DFT results

## RbLiTeBr6 (P312, no. 149)
HSE06 results
mean electron mass: 1.60 electron masses

## NbB3 (R-3m, no. 166)
MACE-MPA-0 (machine-learned potential) results
elastic constant C44: 185.4 GPa
Poisson's ratio (Hill average): 0.193
longitudinal speed of sound in a polycrystal: 9.028 km/s
transverse speed of sound in a polycrystal: 5.569 km/s
elastic Debye temperature: 850.5 K

## Mg3BN3 (P4/mmm, no. 123), -1.2% uniaxial strain along [001]
PBEsol results
remark: doubtful: the gap is so narrow that the bands may be crossed or inverted
calculated smallest direct gap: 0.253 eV

## Ba2ZrSnO6 (Fm-3m, no. 225)
PET-MAD-S 1.6+D3(BJ) (machine-learned potential) results
volume: 14.3 Å³ per atom

## Mo6B3C (Amm2, no. 38), -1.5% biaxial strain in the (001) plane
r²SCAN results
volume: 11.1 Å³ per atom

## Mg2LaZnP3 (P63/mmc)
PBEsol results
volume: 22.2 Å³ per atom

## BaLuO6Br (P312), on the lattice of BaLuO6I
HSE06 results
calculated smallest direct gap: 2.750 eV

## Ca3MoO6 (C2/m, no. 12)
r²SCAN results
energy of formation: -2.93 eV per atom